Simulation summary

compound	system	functional	remark	result
α-cristobalite SiO2(101) with a single-silanol density of 4.9 nm⁻²	reaction O-Ti(C5H5)(NMe2)2* + H2O → O-Ti(C5H5)(NMe2)(OH)* + HNMe2 (co-reactant's ligand exchange; following O-H* + TiCp(NMe2)3 → O-Ti(C5H5)(NMe2)2* + HNMe2; the grafted Ti is bonded to one O of the surface), calculated in a cell of 1.63 square nanometers	HSE06-D3(BJ)//r2SCAN+rVV10	r2SCAN+rVV10 missed its lab check on barriers; a higher saddle may lie on the way; a lower path may exist	barrier height ΔE‡ referenced to the adsorbed reactant state 0.99 eV; barrier height measured from the separated reactants 0.23 eV; reverse energy barrier from the product state before desorption 0.65 eV
(0001) face of β-Si3N4 bearing 6.0 NH2 and 6.0 NH per 100 Å²	reaction N-Si(SiCl3)Cl2* + NH2 → N-Si(SiCl3)Cl(NH2)* + Cl (ligand's substitution by a radical; following N-H* + Si2Cl6 → N-Si(SiCl3)Cl2* + HCl; the grafted Si is bonded to one NH of the surface; SiCl3 = trichlorosilyl), calculated in a cell of 1.50 square nanometers	RPBE//r2SCAN+rVV10	not checked against measurements; a barrierless path may exist	forward barrier relative to the initial state of the path 0.55 eV; barrier height measured from the separated reactants 0.62 eV